| crystal | symmetry | case | theory | result |
|---|---|---|---|---|
| Te2O3F2(0 0 1) surface | P-1 | outermost layer F, subsurface OF, from the bulk band edges | r²SCAN+rVV10 | VBM depth below vacuum 7.45 eV |
| 4H-SiC | P63mc | S on C's site | HSE | defect magnetic moment μ in the q = +2 state 0 μ_B; defect magnetic moment μ in the q = +1 state 1 μ_B; defect magnetic moment μ in the q = 0 state 0 μ_B |